Computed values

With DFT (r2SCAN), we obtain for NiSbO2 in C2221 (+1% uniaxial strain along [100]) (remark: without LO-TO splitting) a maximum zone-center phonon frequency (no LO-TO splitting) of 571 cm-1.